InGaB2N4 (space group I-42m), biaxially strained by +1.6% in the (110) plane, cell otherwise fixed by DFT-HSE06 → calculated band gap 2.99 eV
TiSTe (space group P-6m2) by DFT (LDA) → calculated band gap 0.00 eV
Ga2AlSbAs2 (space group Cm) by DFT (LDA) → calculated band gap 0.61 eV
HfTiC (space group Fmmm), in the unit cell of HfMoC by rev-vdW-DF2 → calculated band gap 0.00 eV
zinc-blende beryllium monosulfide (space group F-43m), -3% (001) biaxial strain by DFT-r2SCAN → calculated band gap 3.27 eV; vs observed: unstrained BeS (F-43m): band gap 5.5 eV
gallium(III) antimonide (space group R-3m) by DFT-r2SCAN → calculated band gap 0.27 eV; vs observed: GaSb (zincblende, F-43m): band gap 0.75 eV (300 K, direct)
HfPtNiZn (space group F-43m), +2% (111) biaxial strain by HSE12+SOC → calculated band gap 0.00 eV
BaSr4N2Se2 (space group C2/m), in the unit cell of BaSr4N2S2 by r2SCAN+D3(BJ) → calculated band gap 1.12 eV
NaLiIn2Te4 (space group I-4) by PBEsol+SOC → calculated band gap 1.10 eV
BaCu2HfS4 (space group I222), +1.2% uniaxial strain parallel to [100] by DD-RSH-CAM → calculated band gap 3.00 eV
TiOsCoGa (space group F-43m) by DFT-HSE06 (remark: doubtful) → calculated band gap 0.69 eV
Sc3Pt2Sn3 (space group P-62m) by DFT-r2SCAN → calculated band gap 0.00 eV
NaIn2GaI4 (space group P2/m), -1.5% uniaxial strain parallel to [001] by DFT-HSE06 → calculated band gap 1.89 eV
Rb2Mg2PSb (space group P4mm) by TPSS → calculated band gap 1.22 eV
LiRuF6 (space group R-3) by DFT-HSE06 → calculated band gap 3.60 eV
GaAl3N3P (space group P3m1) by DFT-HSE06 → calculated band gap 0.00 eV
Mg2ZnCdSe4 (space group Cm), +2% (010) biaxial strain by HISS → calculated band gap 2.78 eV
Cs2SnHgBr6 (space group R-3), +1.2% biaxial strain in the (0001) plane by optB88-vdW → calculated band gap 0.31 eV
CaPdAl6 (space group P4/mmm), biaxially strained by -2.4% in the (001) plane, cell otherwise fixed by DFT-PBEsol → calculated band gap 0.00 eV
Al4NP3 (space group P-4m2) by GW (G0W0 from r2SCAN) → calculated band gap 2.09 eV
Mg4SSeTe2 (space group Amm2) by r2SCAN+SOC → calculated band gap 2.16 eV
BaGa2H2 (space group P-3m1) by mBEEF → calculated band gap 0.00 eV
Au2Al3 (space group P-3m1) by r2SCAN-L → calculated band gap 0.00 eV
GeC2N2S2 (space group P-1), on the lattice of SnC2N2S2 by DFT-HSE06 → calculated band gap 2.94 eV